Calculated properties

Calculations on the Cu_{Zn} defect in wurtzite ZnO in P6_3mc (M_tot = 2 μ_B at q = +1, M_tot = 1 μ_B at q = 0) with r2SCAN + one-dimensional multiphonon theory with HSE06 coupling (remark: from an extrapolated curve; other routes probably dominate; such values missed their lab check badly, and real capture can be far faster) yield an electron capture cross section by direct multiphonon emission at room temperature for the defect in charge state +1 of 1.2e-19 cm².

With r2SCAN+rVV10, we obtain for the reaction La* + 3 Cl* + 2 HI(g) → La vacancy + LaClI2(g) + 2 HCl(g) at a top La atom (originally bonded to 8 Cl) on LaCl3(10-10) (1.96 nm² surface cell) (remark: this method missed its lab check on which materials etch) an overall reaction energy per atom removed of 4.97 eV.

With HSE06 ΔSCF on r2SCAN+rVV10 geometries, we obtain for a C atom (in CH3Zn; bonded to 3 H and Zn) of reacted ZnMe2 (split into CH3ClZn (with Cl from the slab, with no bond to the surface) and CH3 (on Si)) on Cl/Si(100)-(2×1) (1 ML, one Cl per dimer atom) (adsorbed at a surface density of 0.85 × 10¹⁴ per cm²) (remark: not checked against measurements; other products may be lower) a core-level C 1s binding-energy shift (relative to C bonded to 3 H and Zn in gaseous ZnMe2) of -0.41 eV.

With r2SCAN+rVV10, we obtain for the band of the Si-O stretch of O bonded to Si and Zn (mixed with the Zn-O stretch of O bonded to Si and Zn; one mode per cell) at the reacting site before the step Zn-O-H* + HfCl4 → Zn-O-HfCl3* + HCl (earlier: ZnMe2 binds at O-H and loses Me as CH4, then H2O replaces the grafted group's Me with OH, releasing CH4) on (101) surface of α-cristobalite SiO2 with 4.9 Q³ silanols/nm² (cell area 1.6 nm²) (remark: such values missed their lab check in r2SCAN+rVV10) a harmonic vibrational frequency of 1080 cm⁻¹ and a harmonic wavenumber ν̃ of the deuterated analogue (D instead of H) of 1079 cm⁻¹.

With HISS, we obtain for substitutional C on the Si site near the SiO2/4H-SiC(1-100) interface (at a depth of 0.3 Å in amorphous SiO2 from interface 1, with 1 C and 3 O nearest neighbors) (remark: one site in one model; shallow levels aren't counted; includes a wider rearrangement of the stack; involves a charge that breaks a bond of the interface's own) a stable charge state at the VBM of 4H-SiC of 0.00 e and a thermodynamically stable charge state with the Fermi level at the 4H-SiC CBM of -2 e.

With rev-vdW-DF2, we obtain for the splitting of surface-bound HCN into surface-bound CN and H on the Al/Co-terminated (110) face of CoAl already carrying 14.3 adsorbed aluminum atoms per square nanometer (surface cell area 0.91 nm²) a d(C–H) at the transition state for the bond being cleaved of 1.52 Å, a magnitude of the TS imaginary frequency with the slab atoms held fixed of 749 cm⁻¹ and a ΔZPE‡ (forward) of -0.18 eV.

Calculations on an O atom (bonded to 3 Ga at 1.78 to 2.03 Å) in amorphous In-Ga mixed oxide with a molar In-to-Ga ratio of 1:5 (sample 3, generated by quenching, no defect introduced) with r2SCAN with semicore states (remark: such values missed their lab check; a learned potential made the glass) yield a C_Q(¹⁷O) of 4.85 MHz.

Calculations on Fe on Ga's site next to interstitial Be in wurtzite GaN in P63mc (charge +2, spin 5/2, about Cs symmetry, nucleus: Ga with 4 N at 1.94 to 1.96 Å, 3.19 Å from the atom with the most spin, mean of 2 alike) with HSE06 (remark: the isotropic part lacks core polarization) yield a ⁶⁹Ga isotropic hyperfine coupling of 6.38 MHz and a Ga-69 dipolar hyperfine constant A_dip (A∥ = A_iso + 2A_dip) of 1.11 MHz.

Calculations on a 2-atom Mg cluster on Ru(0001), with a quarter layer of O in hcp hollows (2×2) with r2SCAN+rVV10 (remark: the slab's magnetism may be an artefact; this method missed its lab check; reactions weren't searched for, so a lower one may exist) yield an energy of a surface-bond-breaking form relative to the ground-state intact form of -0.54 eV.

Calculations on S at the Ru(0001)/Si-terminated 3C-SiC(111) coincidence interface (1 solute per 0.76 nm², 4:3 surface unit cell match, twist angle 30°, SiC strain 1.4% and 1.4%) with r2SCAN (remark: this method missed its lab check; an idealized interface, with no sites tried inside the SiC) yield a Rice-Wang strengthening energy per solute atom (positive = strengthening, negative = embrittling), solute remaining on the Ru surface of -3.51 eV and a change in the Griffith work of interfacial separation due to the solute (solute on the Ru fracture surface) of -0.74 J/m2.

Calculations on grain-boundary diffusion of Si in the bcc Mo Σ13 (510)[001] symmetric tilt boundary with RPBE (remark: the same calculation in r2SCAN missed its lab check; may depend on the cell's width) yield an E_m(Si_i) along [1-50], interstitial or interstitialcy of 3.98 eV.

With DD-r2SCAN + one-dimensional multiphonon theory with HSE06 coupling, we obtain for the Hf_{Si}-V_{N} associate in beta-Si3N4 (N site, CN = 3 (Si), d_avg = 1.74 Å, M = 1 μB (q = -2), 0 μB (q = -3)) (remark: the repulsion is overstated; such values missed their lab check badly, and real capture can be far faster) an electron capture cross section by direct multiphonon emission at room temperature for the defect in charge state -2 of 2.5e-20 cm².

Calculations on the reaction Co(iPr-dad)2* → Co(CH3CH(CH3)NCHCNCH(CH3)CH3)(iPr-dad)* + H* on Si-terminated CoSi2(111) precovered with 2.0 N(CH3)2 per nm² (1.49 nm² cell, iPr-dad: 1,4-diisopropyl-1,4-diazabutadiene) with harmonic transition-state theory on RPBE//rev-vdW-DF2 (remark: the barrier may be too high, as the path starts above the reactants' lowest state; any barrier to entering the layer is left out; may be too fast, as any rise to the separated fragments isn't counted) yield a log₁₀ of the reaction probability per gas-surface collision at 300 °C, without blocking by the layer of -29.2.

Calculations on the N_{O} defect in baddeleyite (ZrO2) (O sublattice position coordinated by 4 Zr atoms, mean separation 2.21 Å, total spin magnetization 1 μB (charge state 0), 0 μB (charge state -1), metastable state of the 0 defect) with DD-r2SCAN (remark: one charge is never the lowest (negative U); the host also self-traps holes; such values missed their lab check) yield an emission FWHM at 0 K for hole capture in charge state -1 of 0.53 eV.

With RPBE//r2SCAN+rVV10, we obtain for the reaction O(surface) + 2 HF(g) → 2 F(surface) + H2O(g) on fluorinated anatase TiO2(001), with 4.7 terminal F per nm², after replacing 2.3 O per nm² by 2 F each (1.28 nm² cell) (remark: not checked against measurements; a rebuilt layer, which a real surface needn't reach) an average ΔE of reaction over the coverage range from zero to the present coverage of -0.76 eV and an average ΔE of reaction over the coverage range from 1.6 per nm² to the present coverage of -0.72 eV.

Calculations on gaseous Se(NHMe)(NEtMe) (name: (ethylmethylamido)(methylamido)selenium) with ωB97X-D3(BJ) yield a distance from the Se centre to the nearest ligand N atom of 1.820 Å, a maximum centre-to-ligand Se–N distance of 1.829 Å and a N–Se–N interatomic angle of 108 deg.